wurtzite gallium nitride, iron–tin complex (Fe(Ga)–Sn(Ga)), charge 0, spin 2, about Cs symmetry, nucleus: Ga with 4 N at 1.91 to 1.98 Å, 3.27 Å from the atom with the most spin, mean of 2 alike by r2SCAN on HSE06 geometries -> ⁶⁹Ga nuclear quadrupole coupling eQV_zz/h 17.5 MHz, site spin magnetisation (Voronoi-cell integration) 0.006 electrons
beta-gallium oxide in C2/m, #12, beryllium substituting for gallium (Be(Ga)), charge +1, spin 1, on the Ga site with 4 O at a mean 1.84 Å, about C1 symmetry, nucleus: Ga with 4 O at 1.81 to 1.93 Å, 3.37 Å from the atom with the most spin by PBEsol on HSE06 geometries (remark: a lower, rearranged state exists) -> ⁶⁹Ga nuclear quadrupole coupling eQV_zz/h 25.6 MHz, site spin magnetisation (Voronoi-cell integration) -0.004 electrons